DFT results

| Compound | Symmetry | System | Functional | Remark | Result |
|---|---|---|---|---|---|
| CoGeNb2O8 | C2/m | - | r2SCAN+U | - | crystal density 5.67 g/cm3; energy relative to competing phases 46 meV/atom |
| Cu(CO2)(BF4) | C2, #5 | (110) surface | r2SCAN+U+rVV10 | - | specific surface energy 0.06 J/m² |
| Ba3LaSi4 | Pmm2, #25 | - | DFT-r2SCAN | the magnetic order is undecided | maximum local moment m_max 0.15 μ_B; saturation magnetic polarisation J_s 0.03 T; Fermi-level spin polarization magnitude 18 % |
| AgSi2P3 | Cc, #9 | (101) surface | r2SCAN+rVV10 | - | specific surface energy 0.85 J/m² |